Computed values

crystal	space group	case	theory	remark	WF [eV]
PdBr3 (palladium bromide)	#12	2D slab, 3-layer-thick film	optB88-vdW	-	6.0
D022 MoNi3	#139	(1 0 0) surface plane, 5.3-Å-thick slab	HISS	-	4.6
Mg-Cu compound MgCu5	#155	(10-10) surface plane, 5.2-Å-thick slab	r2SCAN	-	4.1
Pd6Ag2B (palladium silver boride)	#225	(1 1 1) surface plane, 18.5-Å-thick slab	HSE06	-	4.8
Sc4GeS3	#139	(1 0 0) surface plane, 10.5-Å-thick slab	r2SCAN	doubtful	3.2
CoPtCuAl5	-	(110) film, about 8 Å thick	r2SCAN	doubtful	4.7
LaRuZn	P-62m	(10-10) surface, 18.0 Å film	r²SCAN+rVV10+SOC	-	2.9
ZrNb2C3 (zirconium niobium carbide)	#71	(0 1 0) surface plane, 4.5-Å-thick slab	r2SCAN	-	3.1